DFT results

Compound	Symmetry	System	Functional	Result
La4GeP2	Cmcm	(010) face, 13.7 Å thick film	DFT-r2SCAN	calculated band gap 0.00 eV
SrIr2SnSb	P4/nmm	(100) face, 6.6 Å thick film	r2SCAN+SOC	density of states within about 0.2 eV of the Fermi level 0.595 states/eV per atom
Ir2Si	Pnma	(100) surface, 13.1 Å film	HSEsol	calculated band gap 0.00 eV
WAl	Fd-3m	(001) surface, 10.9 Å film	DFT-r2SCAN	surface energy 2.73 J/m²
Ti2CuAl3	P3m1	neutral Al-on-Ti antisite (next to 3 Al, 3 Cu and 6 Ti), 24-atom cell	DFT-r2SCAN	density of states within about 0.4 eV of the Fermi level 0.656 states/eV per atom
Ag3Au5Sn	Imm2	-	DFT-HSE06	calculated band gap 0.00 eV
Ni4Au2Sn7	C2/m	-	MACE-MPA-0 (machine-learned potential)	bulk modulus 87 GPa
indium sulfide	-	point defect As_S (site 3 of 3) in a sheet, 1/12 substitution	DFT-PBEsol	net spin moment of the cell 1 μB; largest spin moment on one atom 0.434 μB